Calculated properties

With DFT (r2SCAN), we obtain for the point defect Br_O in cubic strontium titanium trioxide a Bader charge on Br for defect charge state q = +1 of -0.65 e.